First-principles data

We ran PBEsol on Pca2₁ HfO2 with Sc on 12.5% and Nb on 12.5% of the cation sites (fully relaxed, one Hf24Sc4Nb4O64 special quasirandom structure (SQS), single-domain, x_1 along the long axis and x_3 along P, with P referenced to fluorite) (remark: not checked against measurements) and found that its d33 is -1.8 pm/V, its d31 is -4.2 pm/V, its d32 is -2.2 pm/V, its d15 is -4.0 pm/V, its d24 is 8.5 pm/V and its d33,f piezo coefficient of a clamped thin film (c-axis direction) is -3.63 pm/V.

When wurtzite-type GaN with beryllium substituted on 16.7% and tin on 16.7% of the cation sites (zero external stress, random alloy modelled by one Ga32Be8Sn8N48 SQS, no domain walls) is calculated with r2SCAN (remark: the same calculation in r2SCAN+rVV10 missed its lab check), the d33 is 3.1 pm/V, the d31 is -1.5 pm/V, the d15 is -2.6 pm/V and the d33,f piezo coefficient of a clamped thin film (c-axis direction) is 2.26 pm/V.